Task: estimate the r2SCAN on r2SCAN+rVV10 geometries result for a surface Ni atom (bonded to H and 9 Ni; level with the adsorbate-free surface's top heavy atom; one of 2 alike) beside the adsorbed product of the step NH3 → NH2* + H* (NH3 dissociates at a bond to H) on adsorbate-free Ni (111) facet (adsorbate coverage of 1.20 per nm²) (remark: the product may have lower forms).
Answer: Bader charge of Ni (ground state) 0.03 e, Bader charge of Ni (with the core hole, counting its charge) 0.19 e, local spin moment of Ni (ground state) 0.60 μB, local spin moment of Ni (with the core hole) -0.04 μB and range of the initial-state Ni 2p3/2 shifts over the like atoms (highest less lowest) 0.05 eV

Task: estimate the DFT-r2SCAN result for a single Ni interstitial in bond-switching amorphous SiO2 of ordinary density (net charge +1, mean of the cells) (remark: the glass is a bond-switching model).
Answer: Bader charge of Ni (at the start of migration) 0.77 e, net spin moment (at the start of migration) 1 μB, distance from Ni to its nearest atom (at the start of migration) 2.01 Å and strain energy of the glass (at the start of migration) 0.59 eV

Task: estimate the DFT-r2SCAN result for an Ni atom inserted into amorphous ZrSiO4 (net charge +2, mean of the cells) (remark: a learned potential made the glass).
Answer: Bader charge of Ni (at the transition state of migration) 1.27 e, net spin moment (at the transition state of migration) 2 μB, distance from Ni to its nearest atom (at the transition state of migration) 1.95 Å and strain energy of the glass (at the transition state of migration) 2.48 eV

Task: estimate the DFT-r2SCAN result for an extra Ni atom in amorphous HfAl2O5 (charge 0, mean over cells) (remark: a learned potential made the glass).
Answer: Bader charge of Ni (at the start of migration) 0.09 e, net spin moment (at the start of migration) 0.0 μB, distance from Ni to its nearest atom (at the start of migration) 1.81 Å and strain energy of the glass (at the start of migration) 0.95 eV

Q: What does DFT-r2SCAN give for an Ni atom inserted into amorphous In2O3 (net charge +2, mean of the cells) (remark: a learned potential made the glass; charge or spin leaves the guest in some cells; an electronic state is unsure)?
A: The Bader charge of Ni (at the start of migration) is 1.29 e, the net spin moment (at the start of migration) is 1 μB, the distance from Ni to its nearest atom (at the start of migration) is 1.91 Å and the strain energy of the glass (at the start of migration) is 3.89 eV.

Q: What does DFT-r2SCAN give for an Ni atom inserted into amorphous Ta2O5 (net charge 0, mean of the cells) (remark: a learned potential made the glass)?
A: The Bader charge of Ni (at the start of migration) is 0.42 e, the net spin moment (at the start of migration) is 0.0 μB, the distance from Ni to its nearest atom (at the start of migration) is 1.85 Å and the strain energy of the glass (at the start of migration) is 1.16 eV.

Task: estimate the DFT-r2SCAN result for an Ni atom inserted into amorphous Al2SiO5 (defect charge +3, energetically preferred site of each cell, arithmetic mean over cells) (remark: a learned potential made the glass).
Answer: Bader charge of Ni 1.48 e and net spin moment 2 μB

Q: What does DFT-r2SCAN give for an Ni atom inserted into amorphous HfSiO4 (defect charge 0, energetically preferred site of each cell, arithmetic mean over cells) (remark: a learned potential made the glass)?
A: The Bader charge of Ni is 0.26 e and the net spin moment is 0.0 μB.

Q: What does DFT-r2SCAN give for Ni hopping between interstitial positions in NbB2 (niobium diboride) (P6/mmm)?
A: The Bader charge of Ni (at the transition state) is -0.38 e, the magnetic moment of Ni (at the transition state) is 0 μB, the relaxation volume (at the transition state) is 16.9 Å³, the shortest Ni-B distance (at the transition state) is 1.89 Å and the shortest Ni-Nb distance (at the transition state) is 2.12 Å.

Q: What does DFT-r2SCAN give for Ni diffusion by exchange with a vacancy in OsAl (Pm-3m) (substituting for Os, as a complex with a vacant Os site)?
A: The Bader charge of Ni (in the lowest state) is -1.01 e, the magnetic moment of Ni (in the lowest state) is 0 μB, the relaxation volume (in the lowest state) is -4.1 Å³, the shortest Ni-Al distance (in the lowest state) is 2.56 Å and the shortest Ni-Os distance (in the lowest state) is 2.96 Å.

Q: What does DFT-r2SCAN give for an Ni atom inserted into amorphous Ga2O3 (defect charge +3, energetically preferred site of each cell, arithmetic mean over cells) (remark: a learned potential made the glass)?
A: The Bader charge of Ni is 1.42 e and the net spin moment is 2 μB.

Q: What does DFT-r2SCAN give for an extra Ni atom in porous organosilicate glass (SiCOH) with two methyl groups to three Si (net charge +1, mean of the cells) (remark: the glass is a bond-switching model)?
A: The Bader charge of Ni (at the transition state of migration) is 0.72 e, the net spin moment (at the transition state of migration) is 1 μB, the distance from Ni to its nearest atom (at the transition state of migration) is 1.77 Å and the strain energy of the glass (at the transition state of migration) is 0.81 eV.

Task: estimate the r2SCAN on r2SCAN+rVV10 geometries result for a surface Ni atom (bonded to 4 Si, and to N of the adsorbate; 0.4 Å above the adsorbate-free surface's top heavy atom) beside intact adsorbed Ta(NMe2)5 on clean (010)-oriented NiSi surface (Pnma convention, b shorter than a and c) (adsorbate coverage of 0.44 per nm²) (remark: the thin slab distorts; the surface is metastable, as it has a lower form; at best metastable, as a reacted form is lower).
Answer: Bader charge of Ni (ground state) -0.24 e and Bader charge of Ni (with the core hole, counting its charge) 0.08 e

Q: What does DFT-r2SCAN give for an Ni atom inserted into amorphous AlN (net charge 0, mean of the cells) (remark: a learned potential made the glass)?
A: The Bader charge of Ni (at the start of migration) is -0.30 e, the net spin moment (at the start of migration) is 0.0 μB, the distance from Ni to its nearest atom (at the start of migration) is 1.82 Å and the strain energy of the glass (at the start of migration) is 1.02 eV.